Simulation summary

Task: estimate the DFT-r2SCAN result for a Zn atom (bonded to 5 O; to 4 O without the defect; 3.98 Å from the defect) at interstitial H (charge -1; as a hydroxyl; nearest metals Zn at 2.6 Å, Zn at 2.6 Å, Zn at 2.6 Å, Ga at 2.7 Å and Zn at 2.7 Å) in a-In–Ga–Zn–O with cation ratio In:Ga:Zn = 1:3:6 (remark: not checked against measurements; a learned potential made the glass; metals trap two of the electrons, and in HSE06 such forms are almost never as stable as charge +1; includes a lasting rearrangement of the glass; without the cell's charged background, about 0.2 eV higher per unit of positive charge; with the core hole its sign may differ).
Answer: Zn 1s binding energy shift without final-state effects, relative to the Zn average in the defect-free film -0.19 eV and Zn 1s binding energy shift without final-state effects, relative to the same atom in the absence of the defect -0.51 eV